First-principles data

When Au3Ba2Si in Pmm2, orthorhombic is calculated with PET-OMAD-S (machine-learned potential), the shear modulus (Hill average) is 19.85 GPa, the Young's modulus (Hill average) is 52.93 GPa, the Poisson's ratio (Hill average) is 0.333, the longitudinal speed of sound in a polycrystal is 2.943 km/s, the transverse speed of sound in a polycrystal is 1.472 km/s and the elastic Debye temperature is 163.9 K.

We ran PET-OMAD-S (machine-learned potential) on L12-ordered Cu3Ag and found that its shear modulus (Hill average) is 47.60 GPa, its Young's modulus (Hill average) is 128.8 GPa, its elastic constant C11 is 179.0 GPa, its elastic constant C12 is 130.1 GPa, its elastic constant C44 is 74.25 GPa and its Poisson's ratio (Hill average) is 0.353.

We ran PET-OMAD-S (machine-learned potential) on InBaSiH in P3m1, trigonal and found that its shear modulus (Hill average) is 32.38 GPa, its Young's modulus (Hill average) is 78.65 GPa, its elastic constant C11 is 110.9 GPa, its elastic constant C12 is 34.10 GPa, its elastic constant C13 is 25.45 GPa and its elastic constant C33 is 52.32 GPa.

We ran PET-OMAD-S (machine-learned potential) on Hg2ZnCdSe3Te in Cm, monoclinic and found that its shear modulus (Hill average) is 15.96 GPa, its Young's modulus (Hill average) is 43.17 GPa, its highest zone-centre vibration of the computed cell is 191.5 cm⁻¹, its energy of mixing from CdZn3Se3Te and CdHg3Se3Te in the Cm structure is 7.717 meV/atom, its Poisson's ratio (Hill average) is 0.353 and its longitudinal speed of sound in a polycrystal is 3.188 km/s.

When TlAsTe2 in R3m, rhombohedral is calculated with MACE-MPA-0 (machine-learned potential), the shear modulus (Hill average) is 12.90 GPa, the Young's modulus (Hill average) is 33.52 GPa, the elastic constant C11 is 46.16 GPa, the elastic constant C12 is 19.31 GPa, the elastic constant C13 is 20.55 GPa and the elastic constant C33 is 38.42 GPa.

When Rh2LaB2N in I4/mmm, tetragonal is calculated with PET-OMAD-S (machine-learned potential), the shear modulus (Hill average) is 69.15 GPa, the Young's modulus (Hill average) is 184.9 GPa, the elastic constant C11 is 246.1 GPa, the elastic constant C12 is 154.9 GPa, the elastic constant C13 is 152.9 GPa and the elastic constant C33 is 293.4 GPa.

When Sr3Ca5As4 in C2 is calculated with DFT (PBEsol), the shear modulus (Hill average) is 26.16 GPa, the Young's modulus (Hill average) is 63.50 GPa, the highest zone-centre vibration of the computed cell is 218.8 cm⁻¹, the energy of mixing from Sr2As and Ca2As in the I4/mmm structure is 37.65 meV/atom, the Poisson's ratio (Hill average) is 0.214 and the longitudinal speed of sound in a polycrystal is 4.393 km/s.

When ZnHgRb2F6 in Fm-3m, cubic is calculated with DFT (PBEsol), the shear modulus (Hill average) is 22.65 GPa, the Young's modulus (Hill average) is 61.17 GPa, the elastic constant C11 is 112.3 GPa, the elastic constant C12 is 46.16 GPa and the elastic constant C44 is 17.51 GPa.